Calculated properties

Compound & Symmetry & Method & Result \\
\hline
Ruddlesden-Popper Sr$_3$Co$_2$O$_7$ & - & r2SCAN+U & magnetisation 0.47 T; spin polarisation at Fermi level 99 % \\
Mn$_3$NiRh$_4$ & No. 47 & r²SCAN & magnetisation 0.47 T; spin polarisation at Fermi level 8 % \\
YMnFeO5 & Pbam & r2SCAN+U & magnetisation 0.26 T \\
LaCoSb3 & Pbcm & r²SCAN & magnetisation 0.060 T; spin polarisation at Fermi level 9 % \\
LiNpVO$_6$ & No. 2 & r2SCAN+U & magnetisation 0.090 T \\
Nb$_2$WCo$_9$ & No. 123 & r²SCAN & magnetisation 0.37 T; spin polarisation at Fermi level -86 % \\
V$_2$CuSb$_3$ & No. 115 & r²SCAN & magnetisation 0.22 T; spin polarisation at Fermi level -56 % \\
CrMnIrSi & No. 216 & r²SCAN & magnetisation 0.46 T; spin polarisation at Fermi level 100 % \\
NaBi2MnO6 & R3 & r2SCAN+U & magnetisation 0.18 T \\
Na3CrO4 & P21 & r2SCAN+U & magnetisation 0.10 T \\
TiPdAs & No. 62 & r²SCAN & magnetisation 0.23 T; spin polarisation at Fermi level 50 % \\
Sr$_4$EuCl$_{10}$ & No. 139 & r2SCAN+rVV10 & magnetisation 0.20 T \\